When the tetragonal LiCaMg2(110) surface in P4/mmm (5.1 Å film) is calculated with DFT-PBE, the electron work function is 2.85 eV.
When the orthorhombic Zr2CSi(010) surface in Pmc2_1 (5.0 Å film) is calculated with DFT-r2SCAN, the electron work function is 4.07 eV.
We ran optB88-vdW on a free-standing 2D crystal of monoclinic HfTaSe4 in P2/m (1 layer) and found that its electron work function is 4.95 eV.
When the tetragonal RuCuAl4(100) surface in I422 (8.9 Å film) is calculated with DFT-r2SCAN, the electron work function is 4.39 eV.
We ran DFT-r2SCAN on the hexagonal ThNiIn(10-10) surface in P-62m (12.5 Å film) and found that its electron work function is 3.07 eV.
When the hexagonal ZrMoN2(11-20) surface in P-6m2 (4.4 Å film) is calculated with DFT-PBEsol, the electron work function is 3.67 eV.
When the EuGe2-type calcium disilicide(11-20) surface (7.7 Å film) is calculated with DFT (LDA), the electron work function is 4.07 eV.
When the (111) surface of Au in Fm-3m (7.1 Å film) is calculated with DFT-r2SCAN (remark: doubtful), the electron work function is 5.27 eV. In the lab, it shows a work function of 5.3 eV (single crystal, (111) face).
When a (100) film of InSb (about 12 Å thick, with N for the outermost Sb) is calculated with RPBE, the electron work function is 4.55 eV.
When the L11 NiCu(10-10) surface (5.7 Å film) is calculated with PW91 (remark: doubtful), the electron work function is 4.67 eV.
We ran DFT-r2SCAN on a (110) film of TiAl (about 8 Å thick ({100} on the underlying cubic axes)) and found that its electron work function is 4.11 eV.
When the rhombohedral Hf4C3N(11-20) surface in R-3m (4.9 Å film) is calculated with DFT-PBEsol, the electron work function is 3.60 eV.
We ran DFT-r2SCAN on a neutral As vacancy in a sheet of TaAsBr (36-atom cell) (remark: doubtful) and found that its electron work function is 3.88 eV.
When a neutral S vacancy (site 4 of 5) in a sheet of Hf3S5Te (27-atom cell) is calculated with DFT-PBE (remark: doubtful), the electron work function is 4.64 eV.
When a (100) film of Y2Ni2Ge (about 8 Å thick (on the ordered crystal's own axes)) is calculated with DFT-r2SCAN, the electron work function is 3.47 eV.
When the (11-20) surface of CoNiCu in P3m1 (4.9 Å film) is calculated with RPBE, the electron work function is 3.99 eV.
When the orthorhombic RuNi3(100) surface in Pmmn (6.2 Å film) is calculated with optB88-vdW, the electron work function is 5.17 eV.
We ran DFT-PBE on the orthorhombic iron tetraboride(010) surface in Pnnm (7.9 Å film) (remark: doubtful) and found that its electron work function is 5.87 eV.
We ran DFT-PBE on a (001) film of Ta (about 10 Å thick, with Ti for the outermost Ta) and found that its electron work function is 3.27 eV.
We ran vdW-DF-cx on the tetragonal HfCoNiSi2(100) surface in I-4m2 (7.5 Å film) and found that its electron work function is 4.32 eV.
We ran DFT-PBEsol on the Heusler MnFe2Si(110) surface (7.8 Å film) (remark: doubtful) and found that its electron work function is 4.94 eV.
We ran DFT-PBE on a (111) surface slab of platinum (about 9 Å thick, with Rh for the outermost Pt) and found that its electron work function is 5.20 eV.
When the monoclinic TiPdSi2(010) surface in P2_1/m (7.0 Å film) is calculated with DFT-PBEsol, the electron work function is 4.54 eV.
We ran DFT (LDA) on a (001) film of TiRuGe (about 12 Å thick (on the ordered crystal's own axes), with W for the outermost Ti) and found that its electron work function is 4.43 eV.